Simulation summary

Task: estimate the r2SCAN with HSE06's shift result for amorphous Hf58Ti25Si10Ta7 oxide (remark: a learned potential made the glass).
Answer: calculated band gap energy by the Tauc method 4.39 eV and real part of the refractive index at 633 nm 2.128

Q: What does r2SCAN+rVV10 give for amorphous Ge₂As₅Te₃ (remark: a learned potential made the glass)?
A: The density (d) is 5.184 g cm⁻³, the elastic modulus is 28.9 GPa, the average coordination number is 2.92, the average bond length is 2.557 Å and the formation energy per atom is 0.0915 eV per atom.

Task: estimate the r2SCAN+rVV10 result for amorphous Hf₁₇Ti₁₁.₇Zr₄.₇O₆₆.₇ (remark: a learned potential made the glass).
Answer: density (d) 7.081 g cm⁻³, elastic modulus 135 GPa, average cation CN 6.20, average bond length 2.055 Å and formation energy per atom -3.57 eV per atom

Q: What does r2SCAN with HSE06's shift give for amorphous Ge20S42Te38 (remark: a learned potential made the glass; this method failed a lab check: Tauc gap, between like materials)?
A: The calculated band gap energy by the Tauc method is 1.04 eV.

Task: estimate the DFT (r2SCAN) result for amorphous Sn42In27Zn25Ga6 oxide (remark: a learned potential made the glass).
Answer: ε_s 14.4

Task: estimate the r2SCAN with HSE06's shift result for amorphous Ti49Ta25Zr14Nb12 oxide (remark: a learned potential made the glass).
Answer: calculated band gap energy by the Tauc method 4.17 eV and real part of the refractive index at 633 nm 2.287

Q: What does r2SCAN+rVV10 give for amorphous C:H (52 at.% C and 48 at.% H, mass density 2.288 g cm⁻³) (remark: a learned potential made the glass)?
A: The elastic modulus is 301 GPa, the average coordination number is 3.78, the average bond length is 1.500 Å, the formation energy per atom is 0.190 eV per atom and the pressure is 28 GPa.

Task: estimate the r2SCAN+rVV10 result for amorphous Hf56Ta30Si14 oxide (remark: a learned potential made the glass).
Answer: density (d) 7.855 g cm⁻³, elastic modulus 117 GPa, average cation CN 5.87, average bond length 2.022 Å and formation energy per atom -3.38 eV per atom

Q: What does r2SCAN with HSE06's shift give for amorphous Hf49La27Zr24 oxide (remark: a learned potential made the glass)?
A: The calculated band gap energy by the Tauc method is 5.39 eV and the real part of the refractive index at 633 nm is 2.094.

Q: What does r2SCAN+rVV10 give for amorphous Zr₂₃.₂Hf₁₀.₆Y₅.₅O₃₀.₃N₃₀.₃ (remark: a learned potential made the glass)?
A: The density (d) is 6.709 g cm⁻³, the elastic modulus is 145 GPa, the average cation CN is 5.87, the average bond length is 2.177 Å and the formation energy per atom is -2.67 eV per atom.

Task: estimate the r2SCAN with HSE06's shift result for amorphous Al40Hf36Ta24 oxide (remark: a learned potential made the glass).
Answer: calculated band gap energy by the Tauc method 4.90 eV and real part of the refractive index at 633 nm 1.977

Q: What does DFT (r2SCAN) give for amorphous Si54Ba34Al12 oxide (remark: a learned potential made the glass)?
A: The ε_s is 8.78.

Q: What does r2SCAN+rVV10 give for amorphous As34Te66 (remark: a learned potential made the glass)?
A: The density (d) is 5.462 g cm⁻³, the elastic modulus is 19.7 GPa, the average coordination number is 2.44, the average bond length is 2.688 Å and the formation energy per atom is 0.120 eV per atom.

Task: estimate the DFT (r2SCAN) result for amorphous Zr₁₈.₃Hf₁₅O₆₆.₇ (remark: a learned potential made the glass).
Answer: ε_s 20.6

Q: What does DFT (r2SCAN) give for amorphous In77Ga16Sn7 oxide (remark: a learned potential made the glass)?
A: The ε_s is 15.2.

Task: estimate the r2SCAN+rVV10 result for amorphous GeTeSe (atomic ratio Ge:Te:Se = 40:8:52) (remark: a learned potential made the glass).
Answer: density (d) 4.641 g cm⁻³, elastic modulus 22.5 GPa, average coordination number 2.79, average bond length 2.451 Å and formation energy per atom -0.145 eV per atom

Q: What does r2SCAN with HSE06's shift give for amorphous Zn₃₅.₈Ga₇.₄Si₃.₃O₅₃.₅ (remark: a learned potential made the glass)?
A: The real part of the refractive index at 633 nm is 1.958.

Task: estimate the r2SCAN+rVV10 result for amorphous Zr₁₆Ti₁₀.₅Hf₃.₇Y₃.₇O₆₆ (remark: a learned potential made the glass).
Answer: density (d) 5.414 g cm⁻³, elastic modulus 126 GPa, average cation CN 6.27, average bond length 2.099 Å and formation energy per atom -3.58 eV per atom

Q: What does r2SCAN+rVV10 give for amorphous SiTe (atomic ratio Si:Te = 42:58) (remark: a learned potential made the glass)?
A: The density (d) is 4.272 g cm⁻³, the elastic modulus is 23.6 GPa, the average coordination number is 2.85, the average bond length is 2.509 Å and the formation energy per atom is 0.0342 eV per atom.

Task: estimate the r2SCAN with HSE06's shift result for amorphous Si73H27 at 1.958 g/cm³ (remark: a learned potential made the glass; this method failed a lab check: refractive index).
Answer: real part of the refractive index at 633 nm 3.465

Q: What does r2SCAN+rVV10 give for amorphous Al₂₉Mg₁₀Hf₂.₅O₅₈.₅ (remark: a learned potential made the glass)?
A: The density (d) is 3.627 g cm⁻³, the elastic modulus is 139 GPa, the average cation CN is 4.70, the average bond length is 1.886 Å and the formation energy per atom is -3.20 eV per atom.

Q: What does r2SCAN with HSE06's shift give for amorphous Ti₂₂.₆Nb₉.₂O₆₈.₂ (remark: a learned potential made the glass)?
A: The calculated band gap energy by the Tauc method is 4.08 eV and the real part of the refractive index at 633 nm is 2.368.

Task: estimate the DFT (r2SCAN) result for amorphous Al36Hf36Si28 oxide (remark: a learned potential made the glass).
Answer: ε_s 9.81

Task: estimate the DFT (r2SCAN) result for amorphous Hf52Al40Ta8 oxide (remark: a learned potential made the glass).
Answer: ε_s 16.3

Task: estimate the r2SCAN+rVV10 result for amorphous SiC:H (32 at.% Si, 58 at.% C and 10 at.% H, mass density 2.137 g cm⁻³) (remark: a learned potential made the glass).
Answer: elastic modulus 155 GPa, average bond length 1.807 Å, formation energy per atom 0.367 eV per atom and pressure -3.0 GPa

Q: What does DFT (r2SCAN) give for amorphous Ti₁₃.₄Ta₁₂.₈Si₃.₅Ba₂.₂O₆₈.₁ (remark: a learned potential made the glass)?
A: The ε_s is 18.3.

Task: estimate the r2SCAN with HSE06's shift result for amorphous Sn₂₁.₁Zn₈Hf₅.₁In₂.₂O₆₃.₆ (remark: a learned potential made the glass).
Answer: real part of the refractive index at 633 nm 2.059

Task: estimate the r2SCAN+rVV10 result for amorphous SiO (atomic ratio Si:O = 93:7, mass density 2.305 g cm⁻³) (remark: a learned potential made the glass).
Answer: elastic modulus 116 GPa, average bond length 2.311 Å, formation energy per atom -0.0341 eV per atom and pressure -0.14 GPa

Q: What does r2SCAN+rVV10 give for amorphous Hf₂₆.₃Zr₇O₆₆.₇ (remark: a learned potential made the glass)?
A: The density (d) is 8.563 g cm⁻³, the elastic modulus is 149 GPa, the average cation CN is 6.47, the average bond length is 2.116 Å and the formation energy per atom is -3.71 eV per atom.

Q: What does DFT (r2SCAN) give for amorphous Si₂₁.₄Ti₆.₂B₅.₂Al₁.₇O₆₅.₅ (remark: a learned potential made the glass)?
A: The ε_s is 5.17.

Task: estimate the r2SCAN with HSE06's shift result for amorphous Si₂₃.₉Na₈.₇P₃Ba₂.₃O₆₂ (remark: a learned potential made the glass).
Answer: calculated band gap energy by the Tauc method 6.36 eV and real part of the refractive index at 633 nm 1.501

Q: What does r2SCAN+rVV10 give for amorphous Al33Ti30Hf24Y13 oxide (remark: a learned potential made the glass)?
A: The density (d) is 5.412 g cm⁻³, the elastic modulus is 143 GPa, the average cation CN is 5.63, the average bond length is 2.011 Å and the formation energy per atom is -3.46 eV per atom.